Computed values

SevenNet-0+D3(BJ) (machine-learned potential) run on RbK4AuSb2 [R-3m] finished: bulk modulus B0 = 15 GPa
PBE0-1/3 run on triclinic SrB2ZrS3O3 [P1] finished: bulk modulus B0 = 60 GPa
EAM (force field) run on hexagonal Ni3W4 [P6/mmm] finished: bulk modulus B0 = 210 GPa
PBEsol run on HfZrGe2As2 [P4mm] finished: bulk modulus B0 = 123 GPa
HSE06 run on ZrGaTl2 [I4/mmm] finished: bulk modulus B0 = 82 GPa
PBEsol run on rhombohedral ordered Hf0.25Ti0.75S2 [R-3m] finished: bulk modulus B0 = 51 GPa
PBEsol run on cubic Ir7Nb [Fm-3m] finished: bulk modulus B0 = 364 GPa
PET-MAD-S 1.6 (machine-learned potential) run on orthorhombic AgCd3Nb6 [Amm2] finished: bulk modulus B0 = 119 GPa
PET-OMat-S+D3(BJ) (machine-learned potential) run on triclinic CdRbSbBr3Cl3 [P1] (remark: doubtful: it relaxed to a cell whose proportions differ from the given one's by over 8%) finished: bulk modulus B0 = 9 GPa
PBEsol run on LiLu2NbO6 [R3] finished: bulk modulus B0 = 72 GPa
PET-OMat-S (machine-learned potential) run on trigonal Ga2AgNi2 [P-3m1] finished: bulk modulus B0 = 117 GPa
HSE06 run on tetragonal AuPd2V [P4/mmm] finished: bulk modulus B0 = 178 GPa
PBEsol run on NiAuIn [Imma] finished: bulk modulus B0 = 118 GPa
PBEsol+U run on hexagonal SnCdSSe [P-6m2] finished: bulk modulus B0 = 66 GPa
PBEsol run on tetragonal BiSr2H2 [I4/mmm] finished: bulk modulus B0 = 37 GPa
HSE06 run on trigonal CrTiSi3C5 [P3m1] finished: bulk modulus B0 = 206 GPa